As dangling bond (backed by two Ga) with added H near the interface of Al2O3 on As-terminated GaAs(001), 0.7 Å below the upper Al2O3/As-terminated GaAs(001) interface (interface 1), in the GaAs by DFT (r2SCAN) (remark: one site in one model; shallow levels aren't counted; a lower structure may be missing) -> stable charge state across the GaAs band gap 0.00 e